Crystal  Symmetry  Case  measured  Functional  Remark  Result
Zn₄IrY  F4̄3m  neutral Y-on-Zn antisite defect, 24-atom simulation cell, with respect to the elemental phases  -  HSE06  doubtful: it includes the strain energy of another functional's geometry  formation energy E_f 3.8 eV
TaNb2Mn3  P4/mmm  neutral H interstitial, 24-atom cell  -  r2SCAN  -  DOS within ~0.4 eV of E_F 0.349 states/eV per atom
ZrS₃  P2₁/m  Ca replacing Zr, 1 in every 8 substituted  undoped ZrS3 (monoclinic, P21/m): optical gap = 2.17 eV (single crystal, optical transmission)  DD-r²SCANH  -  calculated widest DOS gap near the Fermi level E_F 1.065 eV; total spin moment per cell 2 μB; maximum local spin moment 0.271 μB
Sn₂SrBaF₁₂  R3̄m  -  -  PET-MAD-S 1.6 (machine-learned potential)  doubtful: the cell and its end members may not have kept one structure  mixing enthalpy with respect to R3̄m BaSnF₆ and R3̄m SrSnF₆ 0.125 meV per atom
Cu₂LuLaO₆  R32  -  -  HSE06  -  calculated bandgap energy 0.0 eV
Rb₂SSe₂  Cmc2₁  -  -  r2SCAN  -  cell volume per atom 34 Å³/atom
Fe₄NdP₁₂  Im3̄  neutral C interstitial defect, 34-atom simulation cell, with respect to the elemental phases  -  optPBE-vdW  doubtful: it includes the strain energy of another functional's geometry  formation energy E_f 2.9 eV
CoCeGe₃  I4mm  (100) slab, 10.6 Å thick  -  optPBE-vdW  doubtful: it includes the strain energy of another functional's geometry  surface formation energy 1.1 J/m2